First-principles data

reaction Ir(hfac)(CO)2* → Ir(hfac)(CO)* + CO* on Ir(211) precovered with 7.7 NH per nm², 1.82 nm² cell, hfac: hexafluoroacetylacetonate by harmonic transition-state theory on r2SCAN+rVV10//rev-vdW-DF2 (remark: the same calculation in rev-vdW-DF2 missed its lab check on clean surfaces' barriers; may be too fast, as any rise to the separated fragments isn't counted) => log10 of the reactive uptake coefficient at 300 °C, excluding site blocking by the layer 0.0
(CH3)2NNH2* → N(CH3)2* + NH2* on CO/Ru(0001) (CO precoverage = 9.8 nm⁻²), slab area 1.02 × 10⁻¹⁴ cm² per cell by harmonic transition-state theory on optB88-vdW//rev-vdW-DF2 (remark: the same calculation in rev-vdW-DF2 missed its lab check on clean surfaces' barriers; the layer rearranges into a higher form than its reference, and a lower one may exist; any barrier to entering the layer is left out; may be too fast, as any rise to the separated fragments isn't counted) => log10 of the reactive uptake coefficient at 300 °C, excluding site blocking by the layer -1.9
H abstraction from the hfac ligand, Rh(hfac)(CO)2* → Rh(CF3C(O)CC(CF3)O)(CO)2* + H*, on O-covered Rh(111) (7.6 nm⁻²), 1.57 nm² cell, hfac: hexafluoroacetylacetonate by harmonic transition-state theory on optB88-vdW//rev-vdW-DF2 (remark: the same calculation in rev-vdW-DF2 missed its lab check on clean surfaces' barriers; the layer has a lower arrangement that the search missed; the barrier may be too high, as the path starts above the reactants' lowest state; the surface itself rearranges; the layer rearranges into a higher form than its reference, and a lower one may exist; the search may have missed a lower arrangement of the layer; may be too fast, as any rise to the separated fragments isn't counted) => log10 of the reactive uptake coefficient at 300 °C, excluding site blocking by the layer -10.4
reaction Ti(N(CH3)2)2Cl2* → Ti(N(CH3)2)2Cl* + Cl* on Si-terminated C54-TiSi2(111) precovered with 5.1 I per nm², slab area 1.36 × 10⁻¹⁴ cm² per cell by harmonic transition-state theory on rev-vdW-DF2 (remark: this method missed its lab check on clean surfaces' barriers; the barrier may be too high, as the path starts above the reactants' lowest state; the layer rearranges into a higher form than its reference, and a lower one may exist; any barrier to entering the layer is left out; may be too fast, as any rise to the separated fragments isn't counted) => log10 of the reactive uptake coefficient at 300 °C, excluding site blocking by the layer -4.2